Computed values

Within ωB97M-V without VV10//ωB97X-D3(BJ), gaseous Co(CO)(NO)(NMe3) (name: carbonyl(nitrosyl)(trimethylamine)cobalt) (remark: spin-contaminated) is found to have a dipole moment of 6.73 D.
gaseous Hf(CH2SiH2CH2SiH2(cyclo[CHCHCHCHC(CH3)]))(CH3O)(MeCp)(CH3) was studied in ωB97X-D3(BJ), where its dipole moment equals 1.94 D.